## monoclinic Na3Mn2PuSe6 (C2/m, no. 12)
r²SCAN results
states at the Fermi level per eV per atom of its element (Mn 3d): 0.33
states at the Fermi level per eV per atom of its element (Pu 6d): 0.059
states at the Fermi level per eV per atom of its element (Pu 5f): 0.38
states at the Fermi level per eV per atom of its element (Se 4p): 0.36

## monoclinic Tl3PaPu2Te6 (C2/m, no. 12)
r²SCAN+rVV10 results
states at the Fermi level per eV per atom of its element (Te 5s): 0.002
states at the Fermi level per eV per atom of its element (Te 5p): 0.021

## orthorhombic AuZn2 (Cmcm, no. 63)
r²SCAN results
states at the Fermi level per eV per atom of its element (Au 5d): 0.058
states at the Fermi level per eV per atom of its element (Zn 3d): 0.005

## tetragonal Fe2PtCu (I4/mmm, no. 139)
r²SCAN results
states at the Fermi level per eV per atom of its element (Fe 3d): 0.68
states at the Fermi level per eV per atom of its element (Pt 5d): 0.32
states at the Fermi level per eV per atom of its element (Cu 3d): 0.15

## monoclinic Sc8C3P2 (C2/m, no. 12)
r²SCAN results
states at the Fermi level per eV per atom of its element (Sc 3d): 0.80
states at the Fermi level per eV per atom of its element (C 2p): 0.043
states at the Fermi level per eV per atom of its element (P 3p): 0.071

## orthorhombic BaPdSb2 (Cmcm, no. 63)
r²SCAN+rVV10 results
states at the Fermi level per eV per atom of its element (Ba 5d): 0.20
states at the Fermi level per eV per atom of its element (Pd 4d): 0.19
states at the Fermi level per eV per atom of its element (Sb 5s): 0.031
states at the Fermi level per eV per atom of its element (Sb 5p): 0.33

## InGa2Te4 (P-42m)
r²SCAN+rVV10 results
states at the Fermi level per eV per atom of its element (In 5s): 0.12
states at the Fermi level per eV per atom of its element (In 5p): 0.083
states at the Fermi level per eV per atom of its element (Ga 4s): 0.36
states at the Fermi level per eV per atom of its element (Ga 4p): 0.17
states at the Fermi level per eV per atom of its element (Te 5s): 0.038
states at the Fermi level per eV per atom of its element (Te 5p): 0.27

## tetragonal TiNbGe (P4/nmm, no. 129)
r²SCAN results
states at the Fermi level per eV per atom of its element (Ti 3d): 0.68
states at the Fermi level per eV per atom of its element (Nb 4d): 0.66
states at the Fermi level per eV per atom of its element (Ge 4s): 0.004
states at the Fermi level per eV per atom of its element (Ge 4p): 0.061

## Ba3Zn4Si2 (C2/m)
r²SCAN results
states at the Fermi level per eV per atom of its element (Ba 5d): 0.77
states at the Fermi level per eV per atom of its element (Zn 3d): 0.008
states at the Fermi level per eV per atom of its element (Si 3p): 0.34

## tetragonal La2RuPt3Ga4 (P-4m2, no. 115)
r²SCAN results
states at the Fermi level per eV per atom of its element (La 5d): 0.66
states at the Fermi level per eV per atom of its element (La 4f): 0.086
states at the Fermi level per eV per atom of its element (Ru 4d): 0.44
states at the Fermi level per eV per atom of its element (Pt 5d): 0.20
states at the Fermi level per eV per atom of its element (Ga 4s): 0.043
states at the Fermi level per eV per atom of its element (Ga 4p): 0.43

## monoclinic Sc4Hf4Zr (C2/m, no. 12)
r²SCAN results
states at the Fermi level per eV per atom of its element (Sc 3d): 0.82
states at the Fermi level per eV per atom of its element (Hf 5d): 0.81
states at the Fermi level per eV per atom of its element (Zr 4d): 0.66

## orthorhombic GdRuCu (Imma, no. 74)
r²SCAN results
states at the Fermi level per eV per atom of its element (Gd 5d): 0.55
states at the Fermi level per eV per atom of its element (Gd 4f): 0.032
states at the Fermi level per eV per atom of its element (Ru 4d): 0.89
states at the Fermi level per eV per atom of its element (Cu 3d): 0.12